Calculations on a (100)-oriented surface of Zr$_{7}$Sc (Immm, no. 71) (7.8 Å thick) with HSE06 (remark: doubtful: it includes the strain energy of another functional's geometry) yield a surface energy γ of 1.9 J/m².

Calculations on a (11$\bar{2}$0)-oriented surface of NiLaSb (P6$_{3}$/mmc, no. 194) (10.9 Å thick) with MS-PBEl (remark: doubtful: it includes the strain energy of another functional's geometry) yield a surface energy γ of 1.1 J/m².

With PET-OMat-S (machine-learned potential), we obtain for a (10$\bar{1}$0)-oriented surface of ZnCo$_{3}$ (R$\bar{3}$m, no. 166) (5.1 Å thick) a surface energy γ of 1.9 J/m².

With HSE06, we obtain for a (111)-oriented surface of PdRb$_{2}$F$_{6}$ (Fm$\bar{3}$m, no. 225) (19.8 Å thick) a surface energy γ of 0.1 J/m².

With vdW-DF3-opt1, we obtain for a (101)-oriented surface of Rh$_{2}$KP$_{2}$ (I4/mmm, no. 139) (3.7 Å thick) (remark: doubtful: it includes the strain energy of another functional's geometry) a surface energy γ of 1.2 J/m².

With r²SCAN, we obtain for a (100)-oriented surface of orthorhombic GdF$_{3}$ (9.8 Å thick) a surface energy γ of 1.1 J/m².

Calculations on a (11$\bar{2}$0)-oriented surface of PdSrAs (P6$_{3}$/mmc, no. 194) (8.5 Å thick) with MACE-MPA-0 (machine-learned potential) yield a surface energy γ of 0.9 J/m².

With optB86b-vdW, we obtain for a (100)-oriented surface of Ir$_{2}$TiScLa (I$\bar{4}$m2, no. 119) (8.5 Å thick) (remark: doubtful: it includes the strain energy of another functional's geometry) a surface energy γ of 1.6 J/m².

With HSE12, we obtain for the (001) surface of Mg5Rh6Cu (Immm) (6.5 Å film) (remark: doubtful: it includes the strain energy of another functional's geometry) a surface energy γ of 1.8 J/m².

Calculations on the (110) surface of MnNi2Al3 (P4/mmm) (4.0 Å film) with HSE12 (remark: doubtful: it includes the strain energy of another functional's geometry) yield a surface energy γ of 1.5 J/m².

Calculations on a (110)-oriented surface of TlSr (Pm$\bar{3}$m, no. 221) (17.0 Å thick) with r2SCAN+D3(BJ) yield a surface energy γ of 0.7 J/m².

Calculations on a (10$\bar{1}$1)-oriented surface of Pd$_{2}$Te$_{3}$ (R$\bar{3}$c, no. 167) (5.8 Å thick) with r²SCAN (remark: doubtful: it includes the strain energy of another functional's geometry) yield a surface energy γ of 0.4 J/m².

Calculations on the (100) surface of CaCu2GaGe (Imm2) (12.0 Å film) with LDA (remark: doubtful: it includes the strain energy of another functional's geometry) yield a surface energy γ of 1.1 J/m².

With PBEsol, we obtain for a (100)-oriented surface of IrTiSr (P4/nmm, no. 129) (8.6 Å thick) a surface energy γ of 1.2 J/m².

Calculations on a (010)-oriented surface of Al$_{2}$MoTi (Imm2, no. 44) (12.6 Å thick) with vdW-DF3-opt2 (remark: doubtful: it includes the strain energy of another functional's geometry) yield a surface energy γ of 2.0 J/m².

With HSE06, we obtain for a (110)-oriented surface of AuNaC$_{2}$ (P4/mmm, no. 123) (5.3 Å thick) a surface energy γ of 0.1 J/m².

Calculations on a (001)-oriented surface of TlCsF$_{2}$ (C2/m, no. 12) (16.2 Å thick) with MACE-MPA-0 (machine-learned potential) yield a surface energy γ of 0.2 J/m².

With HISS+SOC, we obtain for a (100)-oriented surface of PtB (I4/mmm, no. 139) (9.5 Å thick) (remark: doubtful: it includes the strain energy of another functional's geometry) a surface energy γ of 2.3 J/m².

Calculations on a (100)-oriented surface of ordered Ga$_{0.2}$Al$_{0.8}$N (I$\bar{4}$, no. 82) (10.4 Å thick) with PBEsol yield a surface energy γ of 4.1 J/m².

With PET-OMat-S (machine-learned potential), we obtain for a (100)-oriented surface of Sn$_{2}$Nb$_{2}$ZrHf (I4mm, no. 107) (8.0 Å thick) a surface energy γ of 1.7 J/m².

Calculations on a (001)-oriented surface of alpha-cristobalite BeF$_{2}$ (P4$_{1}$2$_{1}$2, no. 92) (6.6 Å thick) with TPSS (remark: doubtful: it includes the strain energy of another functional's geometry) yield a surface energy γ of 0.7 J/m².

With BLYP, we obtain for a (010)-oriented surface of AlGa$_{2}$Ru$_{3}$ (Cmmm, no. 65) (19.0 Å thick) (remark: doubtful: it includes the strain energy of another functional's geometry) a surface energy γ of 1.0 J/m².

Calculations on a (001)-oriented surface of W$_{4}$Ta$_{3}$ (I4/mmm, no. 139) (11.3 Å thick) with HSE06 (remark: doubtful: it includes the strain energy of another functional's geometry) yield a surface energy γ of 3.5 J/m².

With PBEsol, we obtain for a (101)-oriented surface of PtRh$_{4}$Ti$_{5}$ (P4/mmm, no. 123) (5.7 Å thick) a surface energy γ of 2.4 J/m².